Ca$_3$W$_2$N$_6$ (I4/mmm, no. 139) was studied in HSE06 with spin–orbit coupling, where its Seebeck coefficient at zero doping and 300 K with 1/τ(E) ∝ DOS(E) equals -6 uV/K. Hf2PtAu6 (C2/m) was studied in r2SCAN meta-GGA, where its electric field gradient V$_{zz}$ at Hf equals 5.73 ×10²¹ V/m², its modulus of the hafnium nuclear quadrupole coupling e²Qq/h equals 467 MHz, its highest Hf NQR frequency equals 98.4 MHz, its electric field gradient V$_{zz}$ at Pt equals -17.2 ×10²¹ V/m² and its platinum electric field gradient (EFG) asymmetry parameter equals 0.27. Within r2SCAN meta-GGA, the 197Au Mössbauer spectrum of Zr$_2$AuP (R$\bar{3}$m, no. 166) is found to have a quadrupole splitting ΔE$_Q$ of Au of -2.90 mm/s, an electric field gradient V$_{zz}$ at Au of -27.4 ×10²¹ V/m² and a gold electric field gradient (EFG) asymmetry parameter of 0.00. Within r2SCAN with spin–orbit coupling, Ba$_2$Ca$_2$Sb$_2$S (I4/mmm, no. 139) (remark: The undoped crystal's own electrons and holes change the coefficient by 10 μV/K or more up to 10¹⁸ per cm³ at 900 K, and the second set's often at heavier doping and lower temperature too. Those values hang on the gap, and on giving electrons and holes the same relaxation time. r2SCAN usually makes a gap too narrow. HSE06 gives these bands a gap of 0.88 eV) is found to have an a-axis electrical conductivity per relaxation time σ/τ of the undoped material at 300 K of 2.6e-06 ×10¹⁸ per Ω m s and an intrinsic σ/τ along c at 300 K of 4.4e-07 ×10¹⁸ per Ω m s. $\mathrm{Co_{Zn}}$ in BaZnAsF (P4/nmm, no. 129) (at the chemical potential limit most favorable to the defect) was studied in r2SCAN with HSE06 band edges, where its defect formation energy ΔH$_D$,q (q = 0, E$_F$ = E$_V$) equals 0.40 eV. Within HSE06 with spin–orbit coupling, p-type transport in CdIn$_4$P$_4$S (R3m, no. 160) is found to have a peak thermoelectric power factor per relaxation time at 600 K for a thermopower magnitude of 100 μV/K or more of 12 ×10¹⁰ W/(m K² s). Within r2SCAN+rVV10, the cubic Y$_3$Al$_5$O$_{12}$ (110)/cubic InAs (110) interface is found to have a work of interfacial separation of 0.78 J/m^2 and an interface dipole (ID) of -0.73 eV. Within r2SCAN meta-GGA, MgPd$_6$Pt (P4/mmm, no. 123) is found to have an electric field gradient V$_{zz}$ at Pt of 2.82 ×10²¹ V/m² and a platinum electric field gradient (EFG) asymmetry parameter of 0.00. Cr$_4$CoIr$_3$ (I4/mmm, no. 139) was studied in r2SCAN with spin–orbit coupling, where its MAE/V equals 4.65 MJ/m³ and its MAE equals 0.61 meV per magnetic atom. ZnInON (Pmc2$_1$, no. 26) was studied in HSE06 with spin–orbit coupling, where its Seebeck coefficient at zero doping and 600 K with 1/τ(E) ∝ DOS(E) equals -872 uV/K and its Seebeck coefficient at zero doping and 900 K with 1/τ(E) ∝ DOS(E) equals -563 uV/K. La$_2$PdPt (Amm2, no. 38) was studied in r2SCAN meta-GGA, where its electric field gradient V$_{zz}$ at Pt equals 13.1 ×10²¹ V/m² and its platinum electric field gradient (EFG) asymmetry parameter equals 0.50. Within r2SCAN with HSE06 band edges, $\mathrm{Ca_{i}}$ in scheelite-type calcium tungsten oxide (remark: further charges may be stable) is found to have a charge-state transition level (+/0) under the CBM of 1.01 eV. an orthorhombic Bi$_2$SiO$_5$ (100)/tetragonal WO$_3$ (001) stack was studied in r2SCAN+rVV10 with HSE06 band edges (remark: this method missed its lab check), where its conduction band lineup (Bi$_2$SiO$_5$ measured from WO$_3$) equals 2.22 eV. Within r2SCAN meta-GGA, the 197Au Mössbauer spectrum of Mg$_6$AuBi$_2$ (P$\bar{6}$2m, no. 189) is found to have a quadrupole splitting ΔE$_Q$ of Au of 2.30 mm/s, an electric field gradient V$_{zz}$ at Au of 21.7 ×10²¹ V/m² and a gold electric field gradient (EFG) asymmetry parameter of 0.00. Within r2SCAN with HSE06 band edges, $\mathrm{Sb_{Sn}}$ in ilmenite zinc tin trioxide (at the chemical potential limit most favorable to the defect) is found to have a defect formation energy ΔH$_D$,q (q = 0, E$_F$ = E$_V$) of 0.29 eV. Within r2SCAN with spin–orbit coupling, MoMnGe (I4/mmm, no. 139) is found to have a m$_{orb}$(Mn) for M ∥ c of 0.018 μ_B and a Mn orbital moment for magnetization along the a axis of 0.032 μ_B. MoMnGaC (P-6m2) was studied in r2SCAN with spin–orbit coupling, where its m$_{orb}$(Mn) for M ∥ c equals 0.018 μ_B and its Mn orbital moment for magnetization along the a axis equals 0.025 μ_B. Within r2SCAN meta-GGA, BaIrTeO$_6$ (P312, no. 149) is found to have an rms vibrational amplitude of barium in the c direction at 298 K of 0.079 Å, an rms displacement of Ba perpendicular to c at 298 K of 0.102 Å, an rms vibrational amplitude of iridium in the c direction at 298 K of 0.080 Å, an rms displacement of Ir perpendicular to c at 298 K of 0.064 Å, an rms vibrational amplitude of tellurium in the c direction at 298 K of 0.079 Å and an rms displacement of Te perpendicular to c at 298 K of 0.065 Å. MnNi$_4$Ga$_3$ (R$\bar{3}$m, no. 166) was studied in r2SCAN with spin–orbit coupling, where its m$_{orb}$(Mn) for M ∥ c equals 0.017 μ_B and its Mn orbital moment for magnetization along the a axis equals 0.015 μ_B. TlGdSeS (R3m, no. 160) was studied in r2SCAN with spin–orbit coupling, where its MAE/V equals 0.087 MJ/m³ and its MAE equals 0.060 meV per magnetic atom. MoNiAsO (Pmmn, no. 59) was studied in r2SCAN meta-GGA, where its magnetization M equals 0.00 μB per atom. Within r2SCAN meta-GGA, Ca$_2$AuGa (Amm2, no. 38) is found to have an electric field gradient V$_{zz}$ at Au of -28.4 ×10²¹ V/m², a gold electric field gradient (EFG) asymmetry parameter of 0.87, a modulus of the gold nuclear quadrupole coupling e²Qq/h of 376 MHz and a highest Au NQR frequency of 211 MHz. The 193Ir Mössbauer spectrum of La2IrPd3Al4 (P-4m2) was studied in r2SCAN meta-GGA, where its quadrupole splitting ΔE$_Q$ of Ir equals 1.08 mm/s, its electric field gradient V$_{zz}$ at Ir equals 7.03 ×10²¹ V/m² and its iridium electric field gradient (EFG) asymmetry parameter equals 0.00. $\mathrm{Ge_{i}}$ in chalcopyrite BeGeP$_2$ (at the chemical potential limit most favorable to the defect) was studied in r2SCAN with HSE06 band edges (remark: further charges may be stable), where its formation energy with the Fermi level at midgap equals 4.86 eV. Sr$_8$PdZn$_2$ (C2/m, no. 12) was studied in r2SCAN+rVV10, where its magnetization M equals 0.00 μB per atom. Within r2SCAN with spin–orbit coupling, Sr$_3$LaMnCrO$_8$ (Amm2, no. 38) is found to have a MAE/V of 0.012 MJ/m³ and a MAE of 0.0068 meV per magnetic atom. Within r2SCAN with spin–orbit coupling, ScMnGa (Imma, no. 74) is found to have a m$_{orb}$(Mn) for M ∥ c of 0.009 μ_B and an orbital moment μ$_L$ of Mn for b-axis magnetisation of 0.008 μ_B. Within r2SCAN meta-GGA, Nb$_5$IrPt$_4$ (P4/mmm, no. 123) is found to have an electric field gradient V$_{zz}$ at Ir of 2.66 ×10²¹ V/m², an iridium electric field gradient (EFG) asymmetry parameter of 0.00, a modulus of the iridium nuclear quadrupole coupling e²Qq/h of 52.5 MHz and a highest Ir NQR frequency of 26.2 MHz. BaLaZnNbO$_6$ (P1, no. 1) was studied in r2SCAN meta-GGA, where its single-axis rms displacement u$_{rms}$ (Ba, 0 K) equals 0.034 Å, its single-axis rms displacement u$_{rms}$ (La, 0 K) equals 0.037 Å, its single-axis rms displacement u$_{rms}$ (Zn, 0 K) equals 0.042 Å, its single-axis rms displacement u$_{rms}$ (Nb, 0 K) equals 0.032 Å and its single-axis rms displacement u$_{rms}$ (O, 0 K) equals 0.060 Å. N-type conduction in SrTiSiO$_5$ (C2/c, no. 15) was studied in HSE06 with spin–orbit coupling, where its S at carrier concentration 1e+18 cm⁻³ and T = 900 K equals -816 uV/K, its S at carrier concentration 1e+19 cm⁻³ and T = 900 K equals -617 uV/K, its S at carrier concentration 1e+20 cm⁻³ and T = 900 K equals -419 uV/K and its S at carrier concentration 1e+21 cm⁻³ and T = 900 K equals -222 uV/K. Within r2SCAN meta-GGA, Sr$_2$Pt$_3$AuSi$_4$ (P$\bar{4}$m2, no. 115) is found to have a modulus of the gold nuclear quadrupole coupling e²Qq/h of 66.7 MHz and a highest Au NQR frequency of 33.3 MHz. Within r2SCAN with spin–orbit coupling, Co$_2$NiPt$_3$ (Cmmm, no. 65) is found to have a MAE/V of 1.94 MJ/m³, a MAE of 0.32 meV per magnetic atom, an anisotropy field B$_a$ of 5.3 T, a magnetic hardness parameter √(K/(μ₀M_s²)) of 1.71 and an upper limit of the energy product of 165 kJ/m³.